dipolar dissociation (DD) channel e⁻ + Co(CO)₂(NO) → [NO]⁻ + [Co(CO)₂]⁺ + e⁻ (gas phase)
functional: PBE0-D3(BJ)//ωB97X-D3(BJ)
remark: not checked against measurements
thermochemical threshold energy at 0 K: 8.45 eV

gas-phase dissociative electron attachment e⁻ + Ta(OEt)3 → Ta(OEt)2⁻ + OEt
functional: ωB97M-V//ωB97X-D3(BJ)
remark: not checked against measurements; a ground state's spin is unsure; a structure keeps a stray imaginary mode
thermochemical threshold energy at 0 K: 4.42 eV

gas-phase dissociative ionization e⁻ + MgCp(NHMe) → MgCp + NHMe⁺ (rearranged) + 2 e⁻
functional: ωB97M-V//ωB97X-D3(BJ)
remark: not checked against measurements
thermochemical threshold energy at 0 K: 9.17 eV

the gas-phase dissociative electron attachment e⁻ + SiH(NH2)2 → SiH(NH2) + NH2⁻
functional: ωB97M-V//ωB97X-D3(BJ)
remark: not checked against measurements
thermochemical threshold energy at 0 K: 1.99 eV